DFT results

rhombohedral OsCs<sub>2</sub>O<sub>4</sub>F<sub>2</sub> in R3 was studied in DFT-r2SCAN, where its E<sub>form</sub> equals -1.84 eV atom⁻¹.
Within DFT-r2SCAN, Cr2OsO6 in P42/mnm is found to have an E<sub>form</sub> of -1.88 eV atom⁻¹.